compound, symmetry, system, theory, computed widest gap near the Fermi level [eV], computed gap between filled and empty levels [eV], experiment
ordered Hf0.5Ti0.5O2, C2/m, "V_O (q = 0) center (site 2 of 4), periodic cell with 36 atoms", GGA-PBEsol, 2.660, 0.115, "Hf0.5Ti0.5O2 (orthorhombic, Pbcn): optical gap = 3.42 eV (film, annealed, indirect allowed transition, XPS Hf:Ti 0.38:0.62, optical absorption)"